First-principles data

| compound | space group | case | method | remark | surface energy per unit area [J/m²] |
|---|---|---|---|---|---|
| GaAl₂P₃ (110) surface | #20 | 10.4 Å film | HISS | doubtful: it includes the strain energy of another functional's geometry | 1.79 |
| AgAl (100) surface | #129 | 8.6 Å film | EAM (force field) | - | 1.07 |
| copper(II) niobate (CuNb₂O₆) | #2 | (100) surface plane, 10.9 Å film | HSE06 | not the ground state | 0.72 |
| double perovskite Ca₂NiWO₆ (010) surface | - | 8.3 Å film | r²SCAN | - | 1.48 |